Computed values

formula & symmetry & case & method & remark & result \\
\hline
Si (silicon) & - & Ga at a substitutional site neighboring S at a substitutional site, charge 0, spin 1/2, about C3v symmetry, nucleus: Si with 4 Si at 2.36 Å, 5.88 Å from the atom with the most spin, mean of 3 alike & DD-PBE0 on HSE06 geometries & probably depends on the cell's size & atomic spin population (Voronoi partitioning) 0.005 electrons \\
A-type lanthanum oxide & - & substitutional Ni impurity at the La site, charge -2, spin 1/2, about C1 symmetry, nucleus: La with 7 O at 2.33 to 2.98 Å, 3.51 Å from the atom with the most spin, mean of 2 alike & DD-PBE0 on HSE06 geometries & - & atomic spin population (Voronoi partitioning) 0.001 electrons \\
beta-silicon nitride & - & substitutional Hf impurity at the Si site neighboring a substitutional P impurity at the Si site, charge 0, spin 1/2, about C1 symmetry, nucleus: Hf with 5 N at 1.99 to 2.71 Å, part of the defect and with the most spin & HSE06 & this charge is never the stable one & atomic spin population (Voronoi partitioning) 0.375 electrons; s-orbital spin population in the atom's PAW sphere 0.004 electrons; PAW-sphere p spin population of the atom 0.009 electrons; integrated d spin density inside the atomic PAW sphere 0.288 electrons \\
baddeleyite (zirconia) & - & substitutional Y impurity at the Zr site neighboring a substitutional Y impurity at the Zr site, charge -1, spin 1/2, about C1 symmetry, nucleus: Y with 7 O at 2.18 to 2.34 Å, part of the defect, 2.34 Å from the atom with the most spin & PBEsol on HSE06 geometries & this charge is never the stable one & atomic spin population (Voronoi partitioning) -0.005 electrons \\
monoclinic hafnium oxide & P21/c & substitutional Zr impurity at the Hf site neighboring a vacancy on the O sublattice, charge -1, spin 1/2, on the O site with 4 Hf at a mean 2.20 Å, about C1 symmetry, nucleus: Hf with 6 O at 2.02 to 2.28 Å, 3.28 Å from the atom with the most spin & HSE06 & - & atomic spin population (Voronoi partitioning) 0.062 electrons; PAW-sphere p spin population of the atom 0.001 electrons; integrated d spin density inside the atomic PAW sphere 0.044 electrons \\
HfZrO4 & Pc & N on O's site next to W on Hf's site, polar orthorhombic phase, Hf and Zr in alternate (001) planes, charge 0, spin 1/2, on the O site with 2 Hf and 1 Zr at a mean 2.11 Å, about C1 symmetry, nucleus: Zr with 7 O at 2.04 to 2.28 Å, 3.4 Å from the atom with the most spin & HSE06 & - & atomic spin population (Voronoi partitioning) 0.007 electrons; s-orbital spin population in the atom's PAW sphere 0.003 electrons; integrated d spin density inside the atomic PAW sphere 0.005 electrons \\
zinc-blende SiGe & F-43m & Re on Si's site, an ordered alloy, charge 0, spin 1/2, about D2d symmetry, nucleus: Si with 4 Ge at 2.40 to 2.41 Å, 3.94 Å from the atom with the most spin, mean of 4 alike & HSE06 & - & atomic spin population (Voronoi partitioning) -0.005 electrons; s-orbital spin population in the atom's PAW sphere -0.001 electrons; PAW-sphere p spin population of the atom -0.002 electrons \\
cubic yttrium oxide & Ia-3 & substitutional Hf impurity at the Y site neighboring an interstitial H atom, charge -1, spin 1/2, on the Y site with 6 O at a mean 2.28 Å, about C1 symmetry, nucleus: Hf with 6 O at 2.06 to 2.14 Å, part of the defect, 3.52 Å from the atom with the most spin & DD-PBE0 on HSE06 geometries & - & atomic spin population (Voronoi partitioning) 0.004 electrons \\
AlN (aluminum nitride) & - & substitutional Y impurity at the Al site neighboring a vacancy on the Al sublattice, charge -1, spin 1, about Cs symmetry, nucleus: Al with 4 N at 1.86 to 1.90 Å, 1.86 Å from the atom with the most spin, mean of 2 alike & r2SCAN on HSE06 geometries & - & atomic spin population (Voronoi partitioning) -0.001 electrons \\
MgO (magnesium oxide) & - & substitutional Ga impurity at the Mg site neighboring a substitutional Ti impurity at the Mg site, charge 0, spin 1/2, about C2v symmetry, nucleus: Ti with 6 O at 2.05 to 2.34 Å, part of the defect and with the most spin & HSE06 & this charge is never the stable one & atomic spin population (Voronoi partitioning) 0.994 electrons; s-orbital spin population in the atom's PAW sphere 0.008 electrons; PAW-sphere p spin population of the atom 0.010 electrons; integrated d spin density inside the atomic PAW sphere 0.933 electrons \\
sapphire (alumina) & - & substitutional Mn impurity at the Al site, charge 0, spin 2, about C1 symmetry, nucleus: O with 3 Al at 1.87 to 2.00 Å and 1 Mn at 1.88 Å, 1.88 Å from the atom with the most spin & r2SCAN on HSE06 geometries & - & atomic spin population (Voronoi partitioning) 0.019 electrons \\
4H-silicon carbide & - & substitutional Ga impurity at the Si site neighboring a vacancy on the C sublattice, 4H polytype, charge 0, spin 1/2, on the hexagonal site of Si and the quasi-cubic site of C, about Cs symmetry, nucleus: Si with 4 C at 1.88 to 1.89 Å, 3.03 Å from the atom with the most spin, mean of 2 alike & r2SCAN on HSE06 geometries & - & atomic spin population (Voronoi partitioning) 0.018 electrons \\
HfSiO4 & I41/amd & Y on Hf's site next to a vacancy of O, charge 0, spin 1/2, about Cs symmetry, nucleus: Hf with 7 O at 2.06 to 2.24 Å, 3.14 Å from the atom with the most spin & HSE06 & this charge is never the stable one & atomic spin population (Voronoi partitioning) 0.039 electrons; PAW-sphere p spin population of the atom 0.001 electrons; integrated d spin density inside the atomic PAW sphere 0.015 electrons \\
diamond (carbon) & - & S at a substitutional site, charge +1, spin 1/2, about C3v symmetry, nucleus: C with 3 C at 1.52 to 1.54 Å and 1 S at 1.69 Å, 1.69 Å from the atom with the most spin, mean of 3 alike & r2SCAN on HSE06 geometries & - & atomic spin population (Voronoi partitioning) 0.051 electrons \\
Ge (germanium) & - & Sb at a substitutional site neighboring the vacancy, at the measured lattice, charge 0, spin 1/2, about Cs symmetry, nucleus: Ge with 4 Ge at 2.45 to 2.47 Å, 2.47 Å from the atom with the most spin & DD-PBE0 on HSE06 geometries & - & atomic spin population (Voronoi partitioning) 0.036 electrons \\
sinoite (disilicon dinitride oxide) & - & substitutional C impurity at the N site neighboring an O-on-N antisite defect, charge +1, spin 1/2, about C1 symmetry, nucleus: Si with 1 O at 1.62 Å, 2 N at 1.71 to 1.73 Å and 1 C at 1.82 Å, 1.82 Å from the atom with the most spin & r2SCAN on HSE06 geometries & - & atomic spin population (Voronoi partitioning) 0.009 electrons \\